compound  symmetry  case  theory  remark  result
antifluorite Mg2Ge  Fm-3m  (111) surface, 18.4 Å film  HSE06+D3(BJ)  -  E_vac − E_VBM 3.48 eV
AlCdInO₄  R3m, #160  neutral In-on-Cd antisite defect (In_Cd), vs. pure elements, 28 atoms/cell  DFT (LDA)  doubtful: it includes the strain energy of another functional's geometry  formation energy E_f -0.68 eV
chromium phosphorus tetrasulfide  C2/m, #12  nanosheet, 1 ML  rev-vdW-DF2  -  mean nearest-neighbor separation 2.114 angstrom; out-of-plane distance between the outermost atoms 3.677 angstrom; cell parameter a 7.211 angstrom; cell length b 10.86 angstrom
1T-hafnium(IV) sulfide  P-3m1, #164  nanosheet, 3L  hybrid DFT (HSE06)  -  CBM depth below vacuum 4.97 eV
BaHf₂O₆Sr  Fm-3m, #225  -  DFT (PBE)  -  V/N 14.7 A^3/atom
α-NaFeO2-type HfN₂Sr(11-20)  -  8.2 Å slab  PET-MAD-S 1.6 (machine-learned potential)  -  specific surface energy 1.70 J/m^2
ordered Mg₀.₈Cd₀.₂O(010)  Immm, #71  4.3 Å slab  DFT (LDA)  -  E_vac − E_VBM 5.40 eV
AlIn₂O₆Y  R3, #146  -  DFT (PBEsol)  -  theoretical largest energy gap near the Fermi level 2.540 eV; theoretical electronic gap between occupied and empty levels 2.540 eV